SiH4 on Si-terminated TaSi2(10-12) with 11.8 preadsorbed Si atoms per nm², in-plane cell area 1.53 nm² | optB88-vdW//rev-vdW-DF2 (remark: the same calculation in rev-vdW-DF2 missed its lab check on clean surfaces) | adsorption energy, with more negative values meaning stronger binding -0.38 eV
Si–Si bond cleavage in SiF3-SiH3 (a cluster model of silicon) via acid hydrolysis with aqueous H3O⁺, 3 additional explicit water molecules, 1 M etchant, associative mechanism | ωB97M-V/SMD//B3LYP-D4 (remark: this method missed its lab check; the change with temperature is unreliable; probably too high, as the hydronium must stay beside the bond) | effective activation Gibbs energy at 80 °C (maximum rise above the lowest preceding minimum, reactants included) 181.4 kJ/mol | per-bond log10 TST rate (rate in s⁻¹) for 1 M etchant at T = 80 °C -14.0 | effective activation Gibbs energy at 160 °C (maximum rise above the lowest preceding minimum, reactants included) 198.3 kJ/mol | per-bond log10 TST rate (rate in s⁻¹) for 1 M etchant at T = 160 °C -11.0
non-polar orthorhombic (Pbcn) Hf0.75Zr0.25O2 with Ti on 6.25% of the cation sites, stress-free, one quasi-random Hf23Zr7Ti2O64 cell | DFT (LDA) (remark: not checked against measurements) | pseudocubic short-axis length 4.891 Å | pseudocubic lattice parameter b_pc, with a_pc ≤ b_pc ≤ c_pc 5.118 Å | maximum pseudocubic lattice parameter 5.597 Å
NbC in Fm-3m, in tension along [110], other stresses relaxed | DFT (r2SCAN) (remark: past the first instability in r2SCAN) | d(Nb–C) of the most stretched bond at tensile strain ε = 10% 2.326 Å | d(Nb–C) of the most stretched bond at tensile strain ε = 12.5% 2.350 Å | d(Nb–C) of the most stretched bond at tensile strain ε = 15% 2.373 Å | d(Nb–C) of the most stretched bond at tensile strain ε = 17.5% 2.396 Å | d(Nb–C) of the most stretched bond at tensile strain ε = 20% 2.418 Å | d(Nb–C) of the most stretched bond at tensile strain ε = 22.5% 2.442 Å
aqueous cleavage of the Si-O bond of Si(OH)3-OAs(OH)2 (a cluster model of arsenic-doped oxide) by H3PO4 with H3O⁺, extra explicit H2O: 3, etchant: 1 mol/L, preassociated, mechanism: associative | ωB97M-V/C-PCM//B3LYP-D4 (remark: this method missed its lab check) | relative Gibbs energy of TS1 (Si-O bond forming and H transfer, 25 °C, separated reactants taken as zero) 45.5 kJ/mol | free energy ΔG of the reaction intermediate referenced to infinitely separated reactants (adduct, 25 °C) 26.2 kJ/mol | G(TS2) − ΣG(isolated reactants) for Si–O bond breaking with 2 H transfers at 25 °C 69.3 kJ/mol | free energy of the product complex with respect to the isolated reactants at 25 °C 17.5 kJ/mol
wurtzite gallium mononitride, fluorine at the nitrogen position adjacent to zinc at the gallium position, charge 0, spin 1/2, about C1 symmetry, nucleus: Ga with 4 N at 1.94 to 1.95 Å, 3.15 Å from the atom with the most spin | PBEsol on HSE06 geometries (remark: this charge is never the stable one) | ⁶⁹Ga nuclear quadrupole coupling eQV_zz/h 2.08 MHz | spin density integrated over the atom's Voronoi cell 0.010 electrons
HfO2 (hafnium(IV) oxide) in Pca2_1, hydrogen in an interstitial position adjacent to hydrogen in an interstitial position, charge -2, C1 symmetry, local vibrational mode: the 2nd highest of 6 | DFT (r2SCAN) | ω_harm 1627 cm^-1 | ω_harm (96-site cell, 1 k-point) 1616 cm^-1 | harmonic vibrational frequency of the doubly deuterated defect (both H → D) 1160 cm^-1
Rh(CH2CHCH2)3* → Rh(CH2CHCH2)2(CH2CHCH)* + H* on Rh(111) precovered with 5.1 O/nm², in-plane cell area 1.57 nm² | optB88-vdW//rev-vdW-DF2 (remark: the same calculation in rev-vdW-DF2 missed its lab check on clean surfaces' barriers; it binds differently on the clean surface) | TS energy shift, covered minus clean surface, gas-referenced 0.08 eV
bare (111) face of Cu2O, C atom (bonded to 3 H and C; one of 2 alike) of intact adsorbed Ru(EtCp)2, 0.81 nm⁻² coverage | r2SCAN ΔSCF on r2SCAN+rVV10 geometries (remark: not checked against measurements; another termination may be more stable; the surface is metastable, as it has a lower form) | core-level C 1s binding-energy shift (relative to C bonded to 3 H and C in gaseous Ru(EtCp)2) -0.32 eV | initial-state part of the C 1s shift (relative to C bonded to 3 H and C in gaseous Ru(EtCp)2) 1.05 eV | final-state (screening) part of the C 1s shift (relative to C bonded to 3 H and C in gaseous Ru(EtCp)2) -1.37 eV
bare Ge(100), with buckled dimers (p(2×2)), C atom (bonded to 3 H and C; one of 2 alike) of intact adsorbed AlMe2(OiPr), coverage 0.78 per nm² | HSE06 ΔSCF on r2SCAN+rVV10 geometries (remark: its lab check passed, but had no case like this) | binding energy E_b of the carbon 1s level with respect to the vacuum level of the surface without adsorbates (calibrated to one measured line) 289.43 eV
La2Si2O7 in non-crystalline form, reaction La-O + H2 → La-H + H-O of one molecule with one La-O bond, one typical reaction site, bond length 2.53 Å, first shell of the attacked La: 8 O, of the leaving O: 4 La at 93°, 103° and 111° to the bond | r2SCAN on r2SCAN+rVV10 geometries (remark: the same calculation in r2SCAN+rVV10 missed its lab check on reaction energies; a learned potential made the glass; other bonds change too; the search is unsure in glasses with a metal; counted from a lower form of the glass) | reaction energy relative to the gas-phase molecule and the pristine glass (negative = exothermic) 1.92 eV
monoclinic ZrO2 in P21/c, F on O's site next to Sc on Zr's site, charge +1, spin 1/2, on the O site with 3 Zr at a mean 2.09 Å, about C1 symmetry, nucleus: Zr with 7 O at 2.04 to 2.26 Å, 2.26 Å from the atom with the most spin | r2SCAN on HSE06 geometries | quadrupolar coupling constant of ⁹¹Zr -35.6 MHz | spin density integrated over the atom's Voronoi cell -0.014 electrons
Ru-for-Ti substitutional defect at the coincidence heterointerface between C54 TiSi2(001) and Ta-terminated WC-type TaN(0001), 1.38 nm² per solute atom, 7:19 coincidence of surface unit cells, 4.2° in-plane rotation, strain in TaN of -1.2% and -1.8%, a-axis shortest and c-axis longest | DFT (r2SCAN) (remark: this method missed its lab check; an idealized interface, with no sites tried inside the TaN; the host has moments that may be an artifact; the conductor would break within itself first) | effect of solute on work of separation, per solute atom, Rice-Wang (positive = cohesion-enhancing, negative = embrittling), TaN-side fracture surface carrying the solute 1.28 eV | solute effect on work of separation, ΔW_sep per unit area, solute on the TaN cleavage surface 0.15 J/m²
As on the Si site of a Si dangling bond with back bonds to two C and one N, near the interface of nitrided SiO2 on (11-20) 4H-SiC, d = 0.7 Å into 4H-SiC from interface 2 | hybrid DFT (HSE06) (remark: one site in one model) | M_tot (spin) for charge state -1 1 μ_B | nearest-neighbour distance of the As atom (As–N), q = -1 1.938 Å | IAO atomic charge of As for the defect in charge state -1 0.45 e | Hirshfeld spin population of the most spin-polarized atom, As, charge state -1 0.49 μ_B
aqueous Si-N scission with H2PO4⁻ as the etching species (Si(CH3)(NH2)2-NHSiH3 cluster for SiCN), 3 additional explicit water molecules, 1 M etchant, associative mechanism | LC-ωPBE-D3(BJ)/SMD//B3LYP-D4 (remark: this method missed its lab check) | relative Gibbs energy of the pre-reactive complex (25 °C, separated reactants as zero) 4.8 kJ/mol | Gibbs free energy change at 25 °C from the separated reactants to transition state 1 (Si-O bond-forming step) 23.2 kJ/mol | Gibbs free energy of the first intermediate (adduct) relative to the separated reactants at 25 °C -20.6 kJ/mol | Gibbs free energy of the second transition state (H transfer) relative to the separated reactants at 25 °C -3.7 kJ/mol | relative free energy at 25 °C of the adduct formed as the second intermediate, with the sum of the isolated reactants set to zero -19.8 kJ/mol | free energy at 25 °C of the third activated complex (cleavage of the Si-N bond) with the separated reactants taken as zero 3.4 kJ/mol
rutile SnO2 in P42/mnm, N on O's site next to Zn on Sn's site, charge +2, C1 symmetry, local vibrational mode: the 2nd highest of 2 found about its light atoms, an asymmetric O-N-O stretch | RPBE at r2SCAN's lattice (remark: its lab check passed, but had no case like this) | ω_harm 810 cm^-1